Calculated properties

Task: estimate the DD-PBE0 on HSE06 geometries result for a pair made of substitutional germanium on the lanthanum site and substitutional silicon on the lanthanum site in hexagonal lanthanum(III) oxide [P-3m1] (charge +1, spin 1/2, about C1 symmetry, nucleus: La with 7 O at 2.33 to 2.76 Å, 3.44 Å from the atom with the most spin, mean of 2 alike) (remark: this charge is never the stable one; the isotropic part lacks core polarization).
Answer: ¹³⁹La Fermi contact hyperfine coupling 17.5 MHz and b(¹³⁹La) (A∥ = a_iso + 2b) 2.02 MHz